We ran r2SCAN on ZnNiZr4 in P4/mcc and found that its elastic shear modulus is 11 GPa and its Young's modulus (Y) is 32 GPa.

We ran r2SCAN on Ga3In2Y3O12 garnet and found that its elastic shear modulus is 73 GPa and its Young's modulus (Y) is 191 GPa.

We ran r2SCAN+U on Sn3Co3Li4Sb2O16 in Cm and found that its elastic shear modulus is 68 GPa and its Young's modulus (Y) is 174 GPa.

When CsNdCdTe3 in Cmcm is calculated with r2SCAN, the elastic shear modulus is 11 GPa and the Young's modulus (Y) is 27 GPa.

We ran r2SCAN on CuNi2Si4 in R-3m and found that its elastic shear modulus is 67 GPa and its Young's modulus (Y) is 174 GPa.

We ran r2SCAN on Sc5Sb4S in I4/m and found that its elastic shear modulus is 46 GPa and its Young's modulus (Y) is 114 GPa.

We ran r2SCAN on SnAgLi2 in F-43m and found that its elastic shear modulus is 27 GPa and its Young's modulus (Y) is 69 GPa.

We ran r2SCAN+rVV10 on half-Heusler TiPdSn in F-43m and found that its elastic shear modulus is 54 GPa and its Young's modulus (Y) is 144 GPa.

We ran r2SCAN+rVV10 on PbPr2Se4 in I-42d and found that its elastic shear modulus is 32 GPa and its Young's modulus (Y) is 83 GPa.

We ran r2SCAN+rVV10 on Sr2OTe in P4/nmm and found that its elastic shear modulus is 21 GPa and its Young's modulus (Y) is 56 GPa.

When Rh2La3Ge3 in Cmcm is calculated with r2SCAN, the elastic shear modulus is 23 GPa and the Young's modulus (Y) is 62 GPa.

When Ga5Mo2 in P4/mbm is calculated with r2SCAN, the elastic shear modulus is 75 GPa and the Young's modulus (Y) is 193 GPa.

When Mg4Se3S in R3m is calculated with r2SCAN+rVV10, the elastic shear modulus is 18 GPa and the Young's modulus (Y) is 48 GPa.

We ran r2SCAN+rVV10 on Bi2Sn3Te6 in R-3m and found that its elastic shear modulus is 23 GPa and its Young's modulus (Y) is 58 GPa.

We ran r2SCAN+rVV10 on Bi2RhSr in Cmcm and found that its elastic shear modulus is 23 GPa and its Young's modulus (Y) is 61 GPa.

When Li2Pt2Sn in P-1 is calculated with r2SCAN+rVV10, the elastic shear modulus is 41 GPa and the Young's modulus (Y) is 109 GPa.